Simulation summary

r2SCAN ΔSCF on HSE06 geometries run on SiO₂ on the polar planes of GaN, N atom (bonded to 1 Si at 1.69 Å and 3 Ga at 1.98 to 2.04 Å; bonded to the added Si; 1.5 Å into the GaN from the interface at the Ga face (0001) of GaN) at a Ga dangling bond (backed by three N) with Si in place of the Ga (charge +2; 1.3 Å into the GaN from the interface at the Ga face (0001) of GaN) in a stack (remark: atoms' shifts narrowly missed their lab check; one small model of the interface) finished: N 1s BE shift vs. the same atom without the defect = 1.84 eV
HSE06 ΔSCF run on Si₃N₄ on the polar planes of Al₀.₂₅Ga₀.₇₅N, N atom (bonded to 2 H at 1.01 to 1.04 Å and 2 Si at 1.77 to 1.93 Å; 4.1 Å from the defect's centre; 1.4 Å into the amorphous Si3N4 from the interface at the N face (000-1) of Al0.25Ga0.75N) at an N vacancy (charge +3; 3.7 Å into the amorphous Si3N4 from the interface at the N face (000-1) of Al0.25Ga0.75N) in a stack (remark: atoms' shifts narrowly missed their lab check; one small model of the interface; includes a wider rearrangement of the stack; atoms move off their sites; a bond of the stack has broken) finished: N 1s BE shift vs. the same atom without the defect = 2.95 eV
r2SCAN ΔSCF on r2SCAN+rVV10 geometries run on a-InGaZnO₄ (6.9 OH/nm²), N atom (bonded to 2 C and Zr; accepting an H bond from O) of intact adsorbed ZrCp(NMe2)3, coverage 0.86 per nm² (remark: not checked against measurements; one small patch, and a learned potential made the glass; the surface is metastable, as it has a lower form; at best metastable, as a reacted form is lower) finished: N 1s BE shift relative to the average over 3 N atoms with 2 C and one Zr neighbor in free ZrCp(NMe2)3 molecules = -0.20 eV, initial-state part of the N 1s shift (relative to N bonded to 2 C and Zr in gaseous ZrCp(NMe2)3, a mean over 3 such atoms) = 0.98 eV, final-state (screening) part of the N 1s shift (relative to N bonded to 2 C and Zr in gaseous ZrCp(NMe2)3, a mean over 3 such atoms) = -1.18 eV
PBEsol ΔSCF on r2SCAN+rVV10 geometries run on Si(100)-(2×1), with one H on each dimer atom, N atom (in C12H30HfN3; bonded to 2 C and Hf; one of 3 alike) of the adsorbed product of the step Si-H* + Hf(NEt2)4 → Si-Hf(NEt2)3* + HNEt2, coverage 0.85 per nm² (remark: not checked against measurements; the product may have lower forms) finished: ΔE_B(N 1s) vs. N bonded to 2 C and Hf in gas-phase Hf[N(C2H5)2]4 = 0.06 eV
r2SCAN ΔSCF on HSE06 geometries run on Al₂O₃/GaN(0001), N atom (bonded to 1 N at 1.26 Å and 2 Ga at 2.02 to 2.08 Å; 1.6 Å from the defect's centre; 5.7 Å into the GaN from the interface at the N face (000-1) of GaN) at a Ga vacancy (charge +3; 4.2 Å into the GaN from the interface at the N face (000-1) of GaN) in a stack (remark: atoms' shifts narrowly missed their lab check; one small model of the interface; the glass has partly ordered; atoms move off their sites; not converged with the cell's size) finished: N 1s core-level shift (CLS) from the mean binding energy inside the GaN in the absence of the defect = 2.49 eV
RPBE ΔSCF on r2SCAN+rVV10 geometries run on Mo(110)-(2×1) with 0.5 ML of O in threefold hollow sites, N atom (in C9H24HfN3; bonded to 2 C and Hf, and to Mo of the surface) of reacted Hf(NEtMe)4 (split into C9H24HfN3 (on Mo and O) and C3H8N (on Mo)), coverage 0.55 per nm² (remark: not checked against measurements; other products may be lower) finished: core-level N 1s binding-energy shift (relative to N bonded to 2 C and Hf in gaseous Hf(NEtMe)4, after adding the adsorbate-free surface's work function) = 0.34 eV
HSE06 ΔSCF on r2SCAN+rVV10 geometries run on (0001) face of beta-Si₃N₄ bearing 6.0 NH₂ and 6.0 NH species per square nanometre, N atom (in C4H12N2Si; bonded to 2 C and Si; accepting an H bond from N; one of 2 alike) of the adsorbed product of the step N-SiH(NMe2)2* + H → N-Si(NMe2)2* + H2 (earlier: SiH(NMe2)3 binds at N-H and loses NMe2 as HNMe2), coverage 0.67 per nm² (remark: not checked against measurements; the product may have lower forms) finished: E_B(N 1s) − E_B(N 1s, N bonded to 2 C and Si in gas-phase SiH(NMe2)3) = -1.08 eV
r2SCAN ΔSCF on r2SCAN+rVV10 geometries run on (2×2)-O_fcc/Ir(111) at θ_O = 0.25, N atom (bonded to H and 2 C, and to Ir of the surface) of intact adsorbed HNEtMe, coverage 0.98 per nm² (remark: not checked against measurements) finished: core-level N 1s binding-energy shift (relative to N bonded to H and 2 C in gaseous HNEtMe, after adding the adsorbate-free surface's work function) = 0.71 eV, initial-state part of the N 1s shift (relative to N bonded to H and 2 C in gaseous HNEtMe, after adding the adsorbate-free surface's work function) = 3.72 eV, final-state (screening) part of the N 1s shift (relative to N bonded to H and 2 C in gaseous HNEtMe, after adding the adsorbate-free surface's work function) = -3.01 eV
r2SCAN ΔSCF on HSE06 geometries run on Si3N4 on Si(001), N atom (bonded to 1 H at 1.02 Å and 2 Si at 1.71 to 1.76 Å; 3.2 Å from the defect's centre; 0.2 Å into the amorphous Si3N4 from the interface) at interstitial H (charge +1; 0.9 Å into the amorphous Si3N4 from the interface) in a stack (remark: atoms' shifts narrowly missed their lab check; one small model of the interface; a bond of the stack has broken) finished: ΔBE(N 1s) vs. the interior mean of defect-free amorphous Si₃N₄ = 0.23 eV
HSE06 ΔSCF on r2SCAN+rVV10 geometries run on hydroxylated monoclinic ZrO2(-111), with 4.5 bridging OH per nm², N atom (bonded to 2 C and Ta; one of 5 alike) of intact adsorbed Ta(NMe2)5, coverage 0.75 per nm² (remark: not checked against measurements; at best metastable, as a reacted form is lower; a bond of the surface opens) finished: N 1s BE shift, ref. N bonded to 2 C and Ta in gaseous Ta(NMe2)5, averaged over 5 such atoms = -1.27 eV
r2SCAN ΔSCF on r2SCAN+rVV10 geometries run on dried a-SiO₂ slab with a free OH coverage of 1.4 nm⁻² and strained Si exposed at the surface, N atom (bonded to 2 C and Sn, and to Si of the surface; one of 2 alike) of intact adsorbed Sn(NMe2)4, coverage 0.69 per nm² (remark: not checked against measurements; one small patch, and a learned potential made the glass; the surface is metastable, as it has a lower form) finished: N 1s core-level shift relative to N bonded to 2 C and Sn in gas-phase Sn(NMe2)4 = 1.68 eV, N 1s core-level shift in the initial-state approximation, referenced to N bonded to 2 C and Sn in gaseous tetrakis(dimethylamino)tin = 2.46 eV, ΔBE_FS(N 1s) vs. N bonded to 2 C and Sn in gas-phase Sn(N(CH3)2)4 = -0.78 eV
HSE06 ΔSCF run on Si3N4 on the polar faces of GaN, N atom (bonded to 4 Si at 1.85 to 2.07 Å; 3.2 Å from the defect's centre; 5.5 Å into the amorphous Si3N4 from the interface at the N face (000-1) of GaN) at an N vacancy (charge +3; 3.7 Å into the amorphous Si3N4 from the interface at the Ga face (0001) of GaN) in a stack (remark: atoms' shifts narrowly missed their lab check; one small model of the interface; includes a wider rearrangement of the stack; a bond of the stack has broken; a lower structure may be missing; includes this model's interface dipole) finished: N 1s core-level shift (CLS) from the mean binding energy inside the GaN in the absence of the defect = 2.37 eV
HSE06 ΔSCF on r2SCAN+rVV10 geometries run on zinc-blende ZnS(110) at 1 ML H₂S (one per top Zn), a third of it split into SH and H, N atom (in C2H8N, which has no bond to the surface; bonded to 2 H and 2 C; donating 2 H bonds to S) of reacted HNMe2 (turned into C2H8N (with H from the slab, with no bond to the surface)), coverage 0.82 per nm² (remark: not checked against measurements; the surface is metastable, as it has a lower form; other products may be lower) finished: N 1s CLS vs. N bonded to H and 2 C in gas-phase HNMe2 = 1.96 eV
HSE06 ΔSCF run on fully strained Al₀.₂₅Ga₀.₇₅N epilayer on GaN(0001), N atom (bonded to 1 Al at 1.90 Å and 3 Ga at 1.95 to 1.96 Å; 3.2 Å from the defect's centre; 1.0 Å into the Al0.25Ga0.75N from the interface at the Ga face (0001) of GaN) at an N vacancy (charge 0; spin moment 1 μB; 1.0 Å into the Al0.25Ga0.75N from the interface at the Ga face (0001) of GaN) in a stack (remark: atoms' shifts narrowly missed their lab check; one small model of the interface; the alloy is an ordered stand-in; the mean of any spin-split line; includes this model's interface dipole) finished: N 1s core-level shift (CLS) from the mean binding energy inside the GaN in the absence of the defect = -0.15 eV